tetragonal SrPd4SbP2 (space group No. 123) / r2SCAN / theoretical Eg: 0.0 eV